Relaxed structures from a DFT study of Pd on Mg's site in MgZnSe2 (P-4m2)

They can include metastable forms and reference structures, such as a clean host or a free molecule. Learned potentials proposed many of the starting structures, and made any amorphous part.

A periodic cell (Mg11PdSe24Zn12, net moment 2 μB), relaxed in HSE06:
48
Lattice="-4.0806 -8.1612 -5.8158 4.0806 -8.1612 5.8158 -8.1612 4.0806 5.8158" pbc="T T T"
Zn -2.028 -10.184 -2.86
Zn -6.119 -6.126 -2.873
Zn -2.015 -6.122 -2.849
Se -2.022 -12.264 -1.522
Se -6.132 -8.157 -1.486
Se -2.027 -8.158 -1.467
Se -6.178 -4.081 -1.487
Se -2.054 -4.054 -1.506
Mg -4.06 -12.252 -0.001
Mg -4.085 -8.166 0.027
Mg -8.273 -4.08 -0.001
Mg -4.107 -4.076 0.009
Mg -0.008 -3.974 0.002
Se -0.007 -10.257 1.489
Se -4.076 -10.22 1.531
Se -8.18 -6.111 1.528
Se -4.082 -6.117 1.533
Se 0.005 -6.068 1.486
Se -8.178 -2.04 1.518
Se -4.069 -2.027 1.522
Se 0.028 -14.362 1.596
Se 0.024 -1.927 1.559
Zn -6.146 -10.213 2.882
Zn -2.024 -10.22 2.911
Zn -6.132 -6.124 2.909
Zn -2.02 -6.122 2.897
Zn -6.129 -2.033 2.893
Zn -2.035 -2.017 2.923
Se 2.117 -8.181 4.192
Se -6.245 -12.26 4.263
Se -6.116 -8.183 4.282
Se -1.975 -8.167 4.285
Se -6.126 -4.075 4.284
Se -2.017 -4.079 4.286
Se -6.147 0.016 4.278
Mg -8.143 -8.264 5.82
Mg -4.048 -8.191 5.77
Mg 0.103 -8.165 5.789
Pd 4.022 -8.128 5.812
Mg -8.139 -4.082 5.843
Mg -4.073 -4.081 5.784
Mg -4.116 0.026 5.807
Se -4.076 -6.144 7.271
Se 0.022 -6.134 7.332
Se -4.081 -2.032 7.289
Zn -6.11 -6.153 8.659
Zn -2.058 -6.129 8.675
Zn -6.111 -2.03 8.676

A periodic cell (Mg11PdSe24Zn12, charge -1, net moment 1 μB), relaxed in HSE06:
48
Lattice="-4.0806 -8.1612 -5.8158 4.0806 -8.1612 5.8158 -8.1612 4.0806 5.8158" pbc="T T T"
Zn -2.091 -10.192 -2.913
Zn -6.05 -6.142 -2.925
Se -2.028 -12.285 -1.56
Se -6.135 -8.158 -1.49
Se -2.014 -8.159 -1.505
Se -6.117 -4.087 -1.525
Se -2.035 -4.06 -1.512
Mg -8.185 -8.139 0.005
Mg -4.069 -8.144 -0.018
Mg -8.209 -4.064 -0.043
Mg -4.081 -4.062 -0.001
Mg -0.004 -3.964 0.019
Se -0.014 -10.275 1.443
Se -4.035 -10.2 1.469
Se -8.188 -6.092 1.517
Se -4.079 -6.111 1.519
Se -0.005 -6.087 1.476
Se -8.146 -2.034 1.509
Se -4.085 -2.034 1.539
Se 0.079 -14.351 1.563
Se -0.057 -1.958 1.574
Zn -6.078 -10.216 2.852
Zn -2.011 -10.222 2.884
Zn -6.139 -6.105 2.895
Zn -2.018 -6.13 2.895
Zn -2.046 -2.052 2.949
Zn -10.167 -2.024 2.933
Zn -6.128 -2.007 2.914
Se -6.129 -12.183 4.246
Se 2.018 -8.234 4.206
Se -6.102 -8.162 4.254
Se -2.006 -8.178 4.272
Se -6.115 -4.065 4.292
Se -2.033 -4.113 4.313
Se -6.133 0.049 4.289
Mg -8.146 -8.293 5.781
Mg -4.058 -8.17 5.779
Mg 0.067 -8.176 5.791
Pd 4.027 -8.145 5.807
Mg -8.148 -4.09 5.827
Mg -4.076 -4.091 5.817
Mg 0.035 -4.106 5.799
Se -4.068 -6.142 7.304
Se 0.047 -6.136 7.324
Se -4.075 -2.035 7.305
Zn -6.145 -6.144 8.659
Zn -2.018 -6.045 8.709
Zn -6.124 -2.115 8.702

A periodic cell (Mg11PdSe24Zn12, charge -2), relaxed in HSE06 with forces of up to 0.13 eV/Å left:
48
Lattice="-4.0806 -8.1612 -5.8158 4.0806 -8.1612 5.8158 -8.1612 4.0806 5.8158" pbc="T T T"
Zn -2.088 -10.238 -2.877
Zn -2.084 -6.064 -2.867
Zn -6.09 -6.036 -2.856
Se -1.987 -12.289 -1.489
Se -1.996 -8.151 -1.501
Se -6.131 -8.146 -1.505
Se -6.301 -4.058 -1.367
Se -2.046 -4.033 -1.442
Mg -4.038 -12.274 0.008
Mg -4.057 -8.128 -0.039
Mg -4.151 -4.051 -0.004
Mg 0.002 -8.184 0.052
Mg -8.625 -4.054 0.112
Pd -11.605 -3.971 0.103
Mg 0 -3.973 0.077
Se -4.027 -10.172 1.455
Se 0.008 -10.249 1.535
Se -4.07 -6.107 1.529
Se 0.022 -6.107 1.521
Se -4.061 -2.029 1.546
Se 0.04 -1.95 1.542
Se 0.001 -14.298 1.621
Se -8.181 -6.125 1.554
Se -8.176 -2.009 1.572
Zn -6.129 -10.198 2.789
Zn -2.039 -10.274 2.946
Zn -6.128 -6.127 2.909
Zn -2.009 -6.136 2.916
Zn -6.114 -2.029 2.915
Zn -1.95 -2.035 2.892
Zn 2.033 -10.121 2.988
Zn 2.045 -6.229 2.991
Se -6.082 -12.26 3.984
Se -6.119 -8.192 4.26
Se -1.988 -8.187 4.304
Se -6.124 -4.086 4.309
Se -2.026 -4.095 4.32
Se -6.16 0.023 4.284
Se 2.276 -8.176 4.389
Mg 0.167 -8.199 5.739
Mg -4.072 -8.208 5.775
Mg -4.073 -4.094 5.831
Mg -4.111 0.044 5.79
Mg -8.116 -8.285 5.871
Se -4.14 -6.174 7.281
Se 0.062 -6.186 7.291
Se -4.136 -2.009 7.277
Zn -2.04 -6.162 8.596

A periodic cell (Mg11PdSe24Zn12, charge +4), relaxed in HSE06:
48
Lattice="-4.0806 -8.1612 -5.8158 4.0806 -8.1612 5.8158 -8.1612 4.0806 5.8158" pbc="T T T"
Zn -6.255 -6.183 -2.843
Se -6.145 -4.118 -1.569
Se -2.082 -12.2 -1.519
Se -6.082 -8.188 -1.531
Se -2.056 -8.178 -1.485
Se -2.107 -4.147 -1.549
Mg -4.124 -12.19 0.014
Mg -4.132 -4.146 0.009
Pd -0.033 -0.02 0.005
Mg -4.093 -8.201 0.065
Mg -8.092 -4.107 0.078
Se 0.004 -14.431 1.425
Se 0.018 -1.916 1.44
Se -8.114 -6.168 1.509
Se -4.064 -6.152 1.531
Se -4.1 -2.074 1.472
Se -8.135 -2.03 1.487
Se -4.096 -10.237 1.618
Se 0.006 -10.214 1.574
Se 0.029 -6.11 1.563
Zn -2.037 -10.189 2.949
Zn -6.158 -10.013 2.884
Zn -6.07 -6.096 2.922
Zn -2.045 -6.114 2.9
Zn -10.052 -2.124 2.939
Zn -6.108 -2.076 2.906
Zn -2.172 -2.011 2.919
Zn -10.023 -6.073 2.961
Se -1.996 -4.051 4.227
Se -6.071 -8.115 4.348
Se -1.94 -8.138 4.276
Se -6.126 -4.079 4.296
Se -6.099 -0.041 4.309
Se -6.311 -12.237 4.402
Se 2.176 -8.148 4.355
Mg -8.153 -8.088 5.738
Mg -4.055 -4.062 5.742
Mg -8.176 -0.088 5.709
Mg -3.988 -8.144 5.806
Mg -8.134 -4.084 5.823
Mg -4.054 -0.033 5.804
Mg -0.03 -8.134 5.929
Se -4.066 -6.08 7.321
Se -4.058 -2.071 7.347
Se -0.05 -6.056 7.367
Zn -6.073 -6.286 8.634
Zn -2.101 -6.27 8.697
Zn -6.07 -1.893 8.652

A periodic cell (Mg11PdSe24Zn12, charge +3, net moment 1 μB), relaxed in HSE06:
48
Lattice="-4.0806 -8.1612 -5.8158 4.0806 -8.1612 5.8158 -8.1612 4.0806 5.8158" pbc="T T T"
Zn -6.242 -6.165 -2.822
Se -2.061 -12.214 -1.517
Se -6.112 -8.172 -1.491
Se -6.19 -4.103 -1.529
Se -2.111 -4.116 -1.531
Se -2.047 -8.167 -1.449
Mg -4.105 -12.201 0.007
Mg -8.213 -4.095 0.043
Mg -4.151 -4.123 0.018
Mg -4.097 -8.187 0.073
Se -0.005 -14.453 1.529
Se -8.155 -6.137 1.513
Se -4.072 -6.135 1.541
Se 0.032 -6.079 1.537
Se -8.169 -2.029 1.485
Se -4.103 -2.048 1.483
Se -0.006 -1.864 1.518
Se -4.084 -10.234 1.599
Se 0.005 -10.24 1.554
Zn -2.03 -10.201 2.949
Zn -6.166 -10.054 2.852
Zn -6.103 -6.101 2.91
Zn -2.033 -6.11 2.891
Zn -6.137 -2.064 2.89
Zn -2.178 -1.996 2.949
Zn -10.069 -6.06 2.979
Zn -10.076 -2.105 2.973
Se -1.995 -4.052 4.236
Se -6.343 -12.251 4.272
Se 2.243 -8.167 4.267
Se -6.09 -8.138 4.318
Se -1.913 -8.142 4.272
Se -6.135 -4.074 4.281
Se -6.139 -0.019 4.286
Mg -4.064 -4.064 5.727
Mg -8.189 0.009 5.748
Mg -8.144 -8.169 5.768
Mg -3.993 -8.172 5.759
Pd 4.072 -8.159 5.818
Mg -8.125 -4.082 5.84
Mg -4.102 0.007 5.798
Mg 0.059 -8.143 5.871
Se -4.076 -6.11 7.26
Se -0.022 -6.08 7.345
Se -4.066 -2.049 7.293
Zn -6.066 -6.273 8.619
Zn -2.101 -6.261 8.637
Zn -6.063 -1.902 8.634

A periodic cell (Mg11PdSe24Zn12, charge +2, net moment 2 μB), relaxed in HSE06 with forces of up to 0.11 eV/Å left:
48
Lattice="-4.0806 -8.1612 -5.8158 4.0806 -8.1612 5.8158 -8.1612 4.0806 5.8158" pbc="T T T"
Zn -6.232 -6.143 -2.846
Se -2.094 -4.092 -1.554
Se -2.054 -12.202 -1.52
Se -6.112 -8.169 -1.511
Se -2.045 -8.153 -1.477
Se -6.173 -4.09 -1.524
Pd -0.007 -16.312 0
Mg -4.099 -12.209 0.002
Mg -4.095 -8.19 0.05
Mg -8.194 -4.111 0.044
Mg -4.123 -4.11 0.004
Se -0.076 -14.408 1.509
Se -8.129 -6.154 1.519
Se -4.07 -6.134 1.526
Se 0.022 -6.064 1.52
Se -8.174 -2.047 1.5
Se -4.08 -2.046 1.484
Se 0.074 -1.901 1.479
Se -4.104 -10.232 1.589
Se 0.009 -10.212 1.555
Zn -6.172 -10.164 2.915
Zn -2.042 -10.19 2.937
Zn -6.092 -6.137 2.92
Zn -2.034 -6.106 2.893
Zn -10.158 -2.088 2.92
Zn -6.124 -2.084 2.885
Zn -2.086 -1.985 2.888
Zn -10.083 -6.066 2.95
Se -1.997 -4.037 4.231
Se -6.255 -12.331 4.325
Se -6.107 -8.179 4.322
Se -1.971 -8.139 4.287
Se 2.158 -8.092 4.305
Se -6.121 -4.096 4.287
Se -6.12 -0.044 4.278
Mg -4.054 -4.067 5.749
Mg -8.176 0.018 5.732
Mg -8.156 -8.161 5.789
Mg -4.034 -8.174 5.791
Mg -8.133 -4.068 5.827
Mg -4.087 -0.016 5.803
Mg 0.029 -8.14 5.853
Se -4.084 -6.109 7.287
Se -0.035 -6.088 7.341
Se -4.069 -2.058 7.315
Zn -6.073 -6.161 8.68
Zn -2.091 -6.241 8.668
Zn -6.085 -1.924 8.661

A periodic cell (Mg11PdSe24Zn12, charge +1, net moment 1 μB), relaxed in HSE06 with forces of up to 0.14 eV/Å left:
48
Lattice="-4.0806 -8.1612 -5.8158 4.0806 -8.1612 5.8158 -8.1612 4.0806 5.8158" pbc="T T T"
Se -3.986 -6.272 -4.216
Zn -2.014 -10.156 -2.871
Zn -6.134 -6.166 -2.875
Se -2.033 -12.266 -1.554
Se -6.133 -8.161 -1.473
Se -6.17 -4.107 -1.523
Se -2.068 -4.088 -1.515
Se -2.017 -8.174 -1.445
Mg -4.058 -12.245 -0.009
Mg -4.084 -8.165 0.041
Mg -8.254 -4.073 -0.009
Mg -4.124 -4.088 0.008
Mg -0.015 -3.974 -0.018
Se 0.003 -10.303 1.474
Se -4.068 -10.228 1.534
Se -8.188 -6.096 1.518
Se -4.079 -6.116 1.532
Se 0.03 -6.063 1.5
Se -8.151 -2.029 1.493
Se -4.088 -2.032 1.51
Se -0.035 -1.843 1.535
Zn -6.141 -10.151 2.848
Zn -2.012 -10.231 2.903
Zn -6.132 -6.093 2.901
Zn -2.017 -6.125 2.884
Zn -6.131 -2.016 2.898
Zn -2.108 -2.005 2.944
Zn -10.084 -2.078 2.992
Se 2.155 -8.259 4.192
Se -6.278 -12.204 4.275
Se -6.094 -8.155 4.268
Se -1.936 -8.175 4.26
Se -6.128 -4.055 4.28
Se -1.998 -4.074 4.261
Se -6.152 0.044 4.276
Mg -4.012 -8.182 5.742
Mg -8.13 -8.283 5.765
Mg 0.104 -8.172 5.803
Pd 4.008 -8.097 5.811
Mg -4.064 -4.074 5.754
Mg -4.128 0.041 5.805
Mg -8.118 -4.094 5.855
Se -4.058 -6.135 7.246
Se 0.024 -6.125 7.326
Se -4.07 -2.03 7.268
Zn -6.092 -6.234 8.606
Zn -2.068 -6.12 8.667
Zn -6.072 -2.039 8.662

A periodic cell (Mg11PdSe24Zn12, charge +4), relaxed in DD-RSH-CAM:
48
Lattice="-4.0806 -8.1612 -5.8158 4.0806 -8.1612 5.8158 -8.1612 4.0806 5.8158" pbc="T T T"
Zn -6.264 -6.187 -2.835
Se -6.146 -4.118 -1.553
Se -2.085 -12.2 -1.501
Se -6.078 -8.19 -1.512
Se -2.055 -8.179 -1.462
Se -2.112 -4.148 -1.538
Mg -4.128 -12.187 0.015
Mg -4.136 -4.15 0.009
Pd -0.041 -0.024 0.013
Mg -4.092 -8.204 0.072
Mg -8.076 -4.107 0.091
Se 0.005 -14.428 1.386
Se 0.017 -1.928 1.407
Se -8.117 -6.171 1.495
Se -4.065 -6.152 1.516
Se 0.029 -6.111 1.549
Se -4.101 -2.077 1.452
Se -8.134 -2.025 1.468
Se -4.095 -10.24 1.606
Se 0.006 -10.213 1.564
Zn -6.16 -9.998 2.877
Zn -6.069 -6.093 2.921
Zn -2.047 -6.11 2.898
Zn -10.038 -2.131 2.947
Zn -6.107 -2.079 2.905
Zn -2.189 -2.009 2.928
Zn -2.038 -10.19 2.952
Zn -10.014 -6.068 2.969
Se -1.994 -4.052 4.24
Se -1.931 -8.136 4.286
Se -6.129 -4.078 4.311
Se -6.097 -0.042 4.323
Se -6.325 -12.234 4.441
Se -6.065 -8.112 4.364
Se 2.172 -8.144 4.387
Mg -8.15 -8.064 5.723
Mg -4.053 -4.062 5.736
Mg -8.18 -0.112 5.692
Mg -3.979 -8.139 5.8
Mg -8.132 -4.085 5.826
Mg -4.049 -0.035 5.803
Mg -0.046 -8.131 5.945
Se -4.063 -6.079 7.299
Se -4.056 -2.073 7.326
Se -0.049 -6.052 7.356
Zn -6.066 -6.295 8.628
Zn -6.064 -1.878 8.643
Zn -2.104 -6.28 8.69

A periodic cell (Mg11PdSe24Zn12, charge +3, net moment 1 μB), relaxed in DD-RSH-CAM:
48
Lattice="-4.0806 -8.1612 -5.8158 4.0806 -8.1612 5.8158 -8.1612 4.0806 5.8158" pbc="T T T"
Pd -4.087 -8.156 -5.809
Zn -6.251 -6.166 -2.815
Se -2.062 -12.215 -1.499
Se -6.109 -8.172 -1.473
Se -6.195 -4.102 -1.513
Se -2.114 -4.116 -1.516
Se -2.046 -8.167 -1.429
Mg -4.107 -12.199 0.007
Mg -8.208 -4.094 0.05
Mg -4.155 -4.126 0.018
Mg -4.096 -8.189 0.076
Se -0.004 -14.454 1.515
Se 0.005 -10.24 1.541
Se -8.158 -6.139 1.499
Se -4.074 -6.135 1.527
Se 0.032 -6.078 1.523
Se -8.169 -2.026 1.468
Se -4.103 -2.049 1.465
Se -0.008 -1.863 1.497
Se -4.084 -10.235 1.586
Zn -6.169 -10.045 2.846
Zn -2.03 -10.201 2.949
Zn -6.105 -6.1 2.91
Zn -2.034 -6.109 2.89
Zn -6.137 -2.065 2.889
Zn -10.064 -6.058 2.985
Zn -10.066 -2.108 2.981
Zn -2.19 -1.994 2.955
Se -1.994 -4.052 4.249
Se -6.353 -12.253 4.289
Se 2.256 -8.171 4.286
Se -6.09 -8.138 4.333
Se -1.907 -8.141 4.285
Se -6.137 -4.073 4.295
Se -6.138 -0.019 4.3
Mg -4.062 -4.064 5.724
Mg -8.191 -0.002 5.739
Mg -8.144 -8.158 5.764
Mg -3.989 -8.169 5.754
Mg -8.123 -4.082 5.843
Mg -4.1 0.005 5.798
Mg 0.054 -8.142 5.876
Se -4.073 -6.11 7.239
Se -0.019 -6.079 7.329
Se -4.067 -2.051 7.274
Zn -6.061 -6.282 8.612
Zn -2.102 -6.268 8.63
Zn -6.059 -1.893 8.63

A periodic cell (Mg11PdSe24Zn12, charge +2), relaxed in DD-RSH-CAM:
48
Lattice="-4.0806 -8.1612 -5.8158 4.0806 -8.1612 5.8158 -8.1612 4.0806 5.8158" pbc="T T T"
Se -4.057 -6.345 -4.193
Zn -6.214 -6.162 -2.797
Se -2.032 -12.247 -1.492
Se -6.227 -4.096 -1.477
Se -2.101 -4.081 -1.491
Se -6.137 -8.162 -1.423
Se -2.021 -8.163 -1.371
Mg -4.081 -12.222 0.007
Mg -8.317 -4.086 0.015
Mg -4.161 -4.104 0.027
Mg -0.028 -3.968 -0.024
Mg -4.097 -8.181 0.089
Se 0.007 -10.285 1.515
Se -8.193 -6.109 1.51
Se -4.082 -6.124 1.542
Se 0.029 -6.042 1.496
Se -8.193 -2.034 1.474
Se -4.085 -2.026 1.482
Se -4.078 -10.242 1.577
Se 0.01 -1.794 1.586
Zn -6.187 -10.094 2.822
Zn -2.016 -10.22 2.943
Zn -6.132 -6.108 2.911
Zn -2.02 -6.113 2.89
Zn -6.147 -2.046 2.878
Zn -10.096 -6.057 3.028
Zn -10.079 -2.096 3.032
Zn -2.153 -1.978 2.976
Se -6.398 -12.263 4.206
Se 2.295 -8.188 4.172
Se -6.107 -8.168 4.31
Se -1.879 -8.156 4.281
Se -6.139 -4.066 4.285
Se -1.985 -4.057 4.26
Se -6.173 0.012 4.281
Mg -3.989 -8.207 5.715
Mg -4.064 -4.069 5.716
Mg -8.131 -8.273 5.809
Mg 0.151 -8.156 5.817
Pd 4.052 -8.135 5.814
Mg -4.147 0.046 5.795
Mg -8.101 -4.086 5.876
Se -4.073 -6.147 7.175
Se -4.078 -2.027 7.22
Se 0.018 -6.111 7.317
Zn -6.052 -6.268 8.59
Zn -2.1 -6.236 8.586
Zn -6.06 -1.924 8.613

A periodic cell (Mg11PdSe24Zn12, net moment 2 μB), relaxed in DD-RSH-CAM:
48
Lattice="-4.0806 -8.1612 -5.8158 4.0806 -8.1612 5.8158 -8.1612 4.0806 5.8158" pbc="T T T"
Zn -2.017 -10.183 -2.873
Zn -6.103 -6.123 -2.888
Se -2.031 -12.266 -1.516
Se -6.118 -8.157 -1.486
Se -6.169 -4.081 -1.483
Se -2.043 -4.057 -1.484
Se -2.023 -8.17 -1.446
Mg -4.065 -12.253 -0.001
Mg -4.086 -8.173 0.032
Mg -8.242 -4.081 0.009
Mg -4.104 -4.076 0.004
Se -0.024 -10.254 1.464
Se -4.098 -10.229 1.526
Se -8.164 -6.12 1.512
Se -4.083 -6.116 1.513
Se -0.003 -6.066 1.471
Se -8.153 -2.039 1.509
Se -4.058 -2.026 1.498
Se 0.045 -1.922 1.505
Se 0.079 -14.314 1.601
Zn -6.155 -10.228 2.912
Zn -2.038 -10.219 2.905
Zn -6.125 -6.129 2.911
Zn -2.027 -6.113 2.894
Zn -6.106 -2.036 2.896
Zn -2.016 -2.01 2.899
Zn -10.134 -2.044 2.989
Se 2.025 -8.216 4.17
Se -6.243 -12.263 4.345
Se -6.12 -8.183 4.301
Se -2.011 -8.164 4.286
Se -6.119 -4.078 4.3
Se -2.012 -4.066 4.287
Se -6.129 0.007 4.297
Mg -8.151 -8.244 5.816
Mg -4.059 -8.187 5.779
Mg 0.05 -8.163 5.778
Pd 3.938 -8.071 5.812
Mg -8.133 -4.079 5.845
Mg -4.065 -4.08 5.78
Mg -4.095 0.013 5.808
Mg -8.156 0.096 5.817
Se -4.067 -6.138 7.264
Se 0.019 -6.132 7.323
Se -4.08 -2.042 7.287
Zn -6.123 -6.186 8.635
Zn -2.057 -6.123 8.705
Zn -6.121 -2.04 8.676

A periodic cell (Mg11PdSe24Zn12, charge -1, net moment 1 μB), relaxed in DD-RSH-CAM:
48
Lattice="-4.0806 -8.1612 -5.8158 4.0806 -8.1612 5.8158 -8.1612 4.0806 5.8158" pbc="T T T"
Zn -2.087 -10.202 -2.909
Zn -6.056 -6.128 -2.925
Se -2.017 -12.285 -1.539
Se -6.139 -8.152 -1.48
Se -2.013 -8.162 -1.495
Se -6.115 -4.082 -1.497
Se -2.026 -4.063 -1.494
Mg -4.039 -12.27 -0.016
Mg -8.188 -8.132 0.003
Mg -4.068 -8.14 -0.022
Mg -8.207 -4.064 -0.04
Mg -4.073 -4.062 0
Mg -0.004 -3.979 0.029
Se -0.01 -10.267 1.428
Se -4.037 -10.196 1.449
Se -8.187 -6.09 1.504
Se -4.082 -6.11 1.504
Se -0.005 -6.094 1.459
Se -8.147 -2.034 1.497
Se -4.08 -2.033 1.524
Se 0.07 -14.316 1.557
Se -0.045 -1.994 1.569
Zn -6.081 -10.21 2.849
Zn -2.011 -10.226 2.883
Zn -6.14 -6.106 2.896
Zn -2.02 -6.133 2.892
Zn -2.04 -2.053 2.946
Zn -10.173 -2.025 2.932
Zn -6.125 -2.004 2.913
Se -6.101 -12.187 4.241
Se 1.996 -8.229 4.203
Se -6.108 -8.163 4.27
Se -2.02 -8.181 4.288
Se -6.117 -4.064 4.304
Se -2.036 -4.114 4.332
Se -6.139 0.047 4.304
Mg -8.144 -8.278 5.792
Mg -4.068 -8.173 5.78
Mg 0.06 -8.181 5.783
Pd 4.035 -8.147 5.81
Mg -8.15 -4.09 5.825
Mg -4.081 -4.091 5.821
Se -4.064 -6.146 7.293
Se 0.045 -6.146 7.304
Se -4.079 -2.029 7.288
Zn -6.143 -6.151 8.66
Zn -2.011 -6.053 8.708
Zn -6.128 -2.104 8.7

A periodic cell (Mg11PdSe24Zn12, charge -2), relaxed in DD-RSH-CAM with forces of up to 0.15 eV/Å left:
48
Lattice="-4.0806 -8.1612 -5.8158 4.0806 -8.1612 5.8158 -8.1612 4.0806 5.8158" pbc="T T T"
Zn -2.089 -10.239 -2.876
Zn -2.086 -6.062 -2.867
Zn -6.095 -6.036 -2.856
Se -1.987 -12.287 -1.474
Se -6.133 -8.145 -1.489
Se -1.994 -8.15 -1.489
Se -6.292 -4.058 -1.354
Se -2.046 -4.035 -1.426
Mg -4.039 -12.274 0.009
Mg -4.056 -8.127 -0.04
Mg -4.148 -4.052 -0.002
Mg 0.002 -8.183 0.051
Mg -8.607 -4.056 0.1
Pd -11.6 -3.972 0.109
Mg 0 -3.978 0.078
Se -4.027 -10.171 1.439
Se 0.008 -10.243 1.522
Se -8.184 -6.123 1.538
Se -4.07 -6.108 1.516
Se 0.024 -6.109 1.508
Se -4.063 -2.029 1.533
Se 0.036 -1.966 1.536
Se -0.003 -14.285 1.614
Se -8.179 -2.012 1.555
Zn -6.127 -10.195 2.791
Zn -2.04 -10.275 2.945
Zn -6.13 -6.125 2.907
Zn -2.008 -6.135 2.917
Zn -6.116 -2.031 2.914
Zn -1.954 -2.034 2.894
Zn 2.035 -10.126 2.986
Zn 2.047 -6.227 2.99
Se -6.068 -12.259 3.991
Se -6.12 -8.189 4.275
Se -1.989 -8.187 4.317
Se -6.124 -4.086 4.323
Se -2.027 -4.093 4.336
Se -6.162 0.018 4.297
Se 2.262 -8.178 4.397
Mg 0.163 -8.2 5.739
Mg -4.073 -8.209 5.774
Mg -4.074 -4.093 5.831
Mg -4.113 0.045 5.789
Mg -8.117 -8.278 5.875
Se -4.137 -6.175 7.265
Se 0.059 -6.186 7.275
Se -4.133 -2.008 7.263
Zn -2.038 -6.164 8.599

A periodic cell (Mg11PdSe24Zn12, charge +2, net moment 2 μB), relaxed in DD-RSH-CAM with forces of up to 0.14 eV/Å left:
48
Lattice="-4.0806 -8.1612 -5.8158 4.0806 -8.1612 5.8158 -8.1612 4.0806 5.8158" pbc="T T T"
Zn -6.234 -6.145 -2.846
Se -2.058 -12.202 -1.506
Se -6.11 -8.168 -1.493
Se -2.045 -8.153 -1.458
Se -6.169 -4.09 -1.512
Se -2.097 -4.09 -1.538
Pd -0.006 -16.31 -0.002
Mg -4.101 -12.208 0.003
Mg -8.181 -4.111 0.047
Mg -4.125 -4.111 0.004
Mg -4.095 -8.19 0.053
Se -0.067 -14.407 1.493
Se 0.007 -10.213 1.538
Se -8.129 -6.155 1.504
Se -4.071 -6.134 1.511
Se 0.022 -6.064 1.507
Se -8.173 -2.046 1.484
Se -4.08 -2.046 1.467
Se 0.066 -1.903 1.458
Se -4.104 -10.232 1.573
Zn -6.172 -10.161 2.911
Zn -2.044 -10.19 2.937
Zn -6.093 -6.138 2.92
Zn -2.036 -6.106 2.893
Zn -10.15 -2.088 2.925
Zn -6.123 -2.085 2.884
Zn -2.094 -1.983 2.893
Zn -10.083 -6.064 2.951
Se -1.996 -4.037 4.246
Se -6.24 -12.326 4.349
Se -6.107 -8.18 4.338
Se -1.974 -8.139 4.301
Se 2.144 -8.101 4.329
Se -6.121 -4.096 4.302
Se -6.119 -0.043 4.292
Mg -4.053 -4.067 5.747
Mg -8.176 0.01 5.726
Mg -8.158 -8.156 5.783
Mg -4.033 -8.173 5.79
Mg -8.132 -4.067 5.828
Mg -4.085 -0.017 5.802
Mg 0.017 -8.139 5.857
Se -4.083 -6.108 7.267
Se -0.035 -6.086 7.326
Se -4.069 -2.059 7.297
Zn -6.072 -6.165 8.676
Zn -2.092 -6.239 8.666
Zn -6.083 -1.927 8.662

A periodic cell (Mg11PdSe24Zn12, charge +1, net moment 1 μB), relaxed in DD-RSH-CAM:
48
Lattice="-4.0806 -8.1612 -5.8158 4.0806 -8.1612 5.8158 -8.1612 4.0806 5.8158" pbc="T T T"
Zn -6.169 -6.157 -2.86
Se -2.041 -12.255 -1.546
Se -6.126 -8.164 -1.465
Se -6.163 -4.098 -1.508
Se -2.066 -4.094 -1.504
Se -2.024 -8.183 -1.433
Pd -0.067 -16.232 -0.003
Mg -4.063 -12.243 -0.012
Mg -4.088 -8.171 0.048
Mg -8.224 -4.077 -0.001
Mg -4.12 -4.093 0.006
Se 0.005 -10.284 1.474
Se -4.077 -10.235 1.524
Se -8.168 -6.107 1.5
Se -4.078 -6.118 1.518
Se 0.024 -6.07 1.484
Se -8.147 -2.027 1.479
Se -4.086 -2.036 1.488
Se -0.01 -1.85 1.479
Se 0.064 -14.361 1.603
Zn -6.146 -10.17 2.864
Zn -2.021 -10.228 2.899
Zn -10.157 -6.077 2.931
Zn -6.124 -6.101 2.904
Zn -2.02 -6.118 2.883
Zn -6.122 -2.026 2.898
Zn -2.099 -1.996 2.922
Zn -10.072 -2.087 2.993
Se 2.113 -8.246 4.229
Se -6.236 -12.246 4.305
Se -6.097 -8.165 4.285
Se -1.959 -8.171 4.265
Se -6.123 -4.063 4.296
Se -1.991 -4.061 4.26
Se -6.138 0.026 4.29
Mg -4.021 -8.176 5.745
Mg -4.053 -4.07 5.747
Mg -8.14 -8.236 5.755
Mg 0.064 -8.171 5.799
Mg -4.114 0.023 5.811
Mg -8.17 0.08 5.785
Mg -8.118 -4.093 5.851
Se -4.058 -6.126 7.235
Se 0.015 -6.125 7.306
Se -4.074 -2.045 7.27
Zn -6.086 -6.227 8.619
Zn -2.064 -6.142 8.666
Zn -6.084 -2.038 8.669

A periodic cell (Mg11PdSe24Zn12, charge +1, net moment 3 μB), relaxed in DD-RSH-CAM:
48
Lattice="-4.0806 -8.1612 -5.8158 4.0806 -8.1612 5.8158 -8.1612 4.0806 5.8158" pbc="T T T"
Zn -6.162 -6.143 -2.897
Se -2.037 -12.226 -1.529
Se -6.109 -8.16 -1.505
Se -2.044 -8.163 -1.489
Se -6.145 -4.098 -1.52
Se -2.07 -4.103 -1.524
Mg -4.073 -12.236 -0.014
Mg -4.084 -8.176 0.028
Mg -8.173 -4.084 0.019
Mg -4.106 -4.094 -0.004
Se -0.009 -14.327 1.468
Se -4.077 -10.228 1.526
Se 0.025 -10.222 1.51
Se -8.157 -6.125 1.501
Se -4.071 -6.123 1.503
Se 0.031 -6.106 1.502
Se -8.159 -2.031 1.484
Se -4.088 -2.043 1.487
Se -0.002 -1.997 1.471
Zn -6.141 -10.161 2.88
Zn -2.023 -10.214 2.905
Zn -10.159 -6.089 2.915
Zn -6.109 -6.107 2.898
Zn -2.024 -6.117 2.884
Zn -10.154 -2.075 2.913
Zn -6.124 -2.043 2.894
Zn -2.085 -2.011 2.905
Se -6.18 -12.238 4.321
Se -6.098 -8.154 4.292
Se -1.983 -8.159 4.284
Se 2.107 -8.164 4.319
Se -6.119 -4.074 4.296
Se -2.006 -4.067 4.266
Se -6.122 0 4.293
Mg -8.141 -8.158 5.766
Mg -4.04 -8.168 5.772
Mg 0.019 -8.154 5.836
Mg -8.139 -4.085 5.822
Mg -4.056 -4.077 5.76
Mg -8.171 -0.002 5.767
Mg -4.087 0.007 5.802
Se -4.067 -6.118 7.276
Se -0.016 -6.105 7.321
Se -4.072 -2.049 7.288
Zn -6.074 -6.18 8.684
Zn -2.069 -6.155 8.695
Zn -6.083 -2.005 8.691
Pd -4.076 -4.08 11.625
